compound	symmetry	system	method	ionization energy [eV]
BaLaSiN3	Cmce	(010) surface	r2SCAN	1.73
(010) Al2GaN3 surface	Cc	-	r2SCAN	5.81